DFT results

According to RPBE, a neutral Y vacancy (site 1 of 2) in Y2TaNbO8 [C2] (24-atom cell, from the pure elements) (remark: doubtful: it includes the strain energy of another functional's geometry) has an E$_f$ of 13.90 eV.
At the DFT (PBE) level, a neutral Mo vacancy (next to 3 Se and 3 Te) in ordered MoSe$_{0.5}$Te$_{1.5}$ [P3m1, No. 156] (24-atom supercell, referenced to the pure elements) (remark: doubtful: it includes the strain energy of another functional's geometry) shows an E$_f$ of 3.44 eV.
At the WC level, a neutral Nb-on-Al antisite in full-Heusler NbFe2Al [Fm-3m] (32-atom cell, from the pure elements) (remark: doubtful: it includes the strain energy of another functional's geometry) shows an E$_f$ of 1.70 eV.
At the DFT (PBEsol) level, a neutral Ga-on-In antisite (site 1 of 2) in InGa2N3 [P3m1] (36-atom cell, from the pure elements) shows an E$_f$ of -1.59 eV.
At the DFT (r2SCAN) level, a neutral P vacancy in LiLaSnP$_2$ [Pmmm, No. 47] (30-atom supercell, referenced to the pure elements) (remark: doubtful: it includes the strain energy of another functional's geometry) shows an E$_f$ of 0.87 eV.
According to DFT (r2SCAN), a neutral interstitial Li atom in ordered Ga$_{0.75}$Al$_{0.25}$N [P3m1, No. 156] (referenced to the elemental phases, 32 atoms per supercell, biaxial ε$_∥$ = +3% in (0001)) (remark: doubtful: it includes the strain energy of another functional's geometry) has an E$_f$ of 2.72 eV.
At the DFT (PBE) level, a neutral Hf vacancy in HfO2 [P42/nmc] (24-atom cell, Hf-rich) shows an E$_f$ of 16.14 eV.
At the DFT (PBE) level, a neutral O vacancy (next to 1 Hf and 2 V) in Hf$_2$TiVO$_8$ [P2/m, No. 10] (24-atom supercell, referenced to the pure elements) shows an E$_f$ of 4.04 eV.